DFT results

According to DFT (PBE), Cu6Cl5I (Cmmm) (remark: doubtful: so small a gap may close between the k-points) has a calculated VBM–CBM gap of 0.0 eV. At the DFT (PBEsol) level, TiTa (R-3m) shows a formation energy from the elements of 0.2 eV per atom. According to DFT (PBE), RbHg2AsSe (I-4m2) (remark: without LO-TO splitting) has a highest Γ-point phonon frequency of 168 cm^-1. At the DFT (PBEsol) level, Mo3ReSe8 (Pmm2) (remark: doubtful: it includes the strain energy of another functional's geometry) shows a formation energy from the elements of -0.6 eV per atom. According to revPBE, Sr₃MgPtO₆ (R-3c) (under uniaxial strain of +1.6% in the [1-100] direction) (remark: doubtful: the differences between the cells may be largely numerical noise or rounding) has a directionally averaged hole effective mass (harmonic mean) of 1.759 m_0. According to revPBE+D3, silver bismuth sulphide (AgBiS₂) (R-3m) has a formation energy from the elements of -0.4 eV per atom. As measured, AgBiS2 (phase not stated) has a formation enthalpy of -118.6 kJ/mol (298 K, EMF). At the DFT (PBE) level, a two-dimensional structure of ZnTeO₄ (constrained to the ZnWO₄ lattice) shows a calculated VBM–CBM gap of 1.9 eV. At the DFT (PBEsol) level, InGaPAs (R3m) (under biaxial strain of +1% in the (0001) plane) shows an a-axis lattice constant of 4.110 angstrom, a c-axis length of 20.02 angstrom, a theoretical density of 4.941 g cm⁻³, a mean NN distance of 2.476 angstrom, a distance from indium to the closest atom in its first coordination shell of 2.545 angstrom and a longest In–X distance (X = first-shell neighbor) of 2.575 angstrom.